{"formula": "cubic boron nitride", "case": "Ti-on-B substitution, charge 0, spin 1/2, about D2d symmetry, nucleus: B with 4 N at 1.56 Å, 3.62 Å from the atom with the most spin, mean of 2 alike", "xc": "r2SCAN on HSE06 geometries", "remark": "in a test radical the isotropic part was over 25% off the all-electron value", "isotropic ¹¹B hyperfine coupling constant [MHz]": 0.01, "A_dip(¹¹B) (A∥ = A_iso + 2A_dip) [MHz]": 0.50}